Computed values

When MgBaNa2PNO8 (space group P3, No. 143) (uniaxial strain ∥ [11-20]: +2.4%) is calculated with PBE0@PBE, the computed min. direct gap is 7.267 eV.
When HfGe2SiO8 (space group Cmmm) is calculated with GLLB-SC, the computed min. direct gap is 4.488 eV.